Boltzmann equation in the hybrid HSE06 run on URbO3 (Pm-3m), temperature: 300 finished: HSE06 mean relative line width of the phonon modes at 300 K from the Peierls-Boltzmann equation = 4.36 %, wave-like tunneling fraction of κ_L at 300 K from the Boltzmann transport equation with HSE06 = 6.96 %
Boltzmann equation in the hybrid HSE06 run on Li2VSiO5 (P4/nmm), temperature: 300 finished: HSE06 mean relative line width of the phonon modes at 300 K from the Peierls-Boltzmann equation = 10.20 %
Boltzmann equation in the hybrid HSE06 run on calcium manganate (Pnma), temperature: 300 finished: HSE06 mean relative line width of the phonon modes at 300 K from the Peierls-Boltzmann equation = 1.69 %, wave-like tunneling fraction of κ_L at 300 K from the Boltzmann transport equation with HSE06 = 8.45 %
Boltzmann equation in the hybrid HSE06 run on Mn2HgCuO6 (P-1), temperature: 300, grain: 20 finished: HSE06 mean relative line width of the phonon modes at 300 K from the Peierls-Boltzmann equation = 2.02 %, wave-like tunneling fraction of κ_L at 300 K from the Boltzmann transport equation with HSE06 = 11.26 %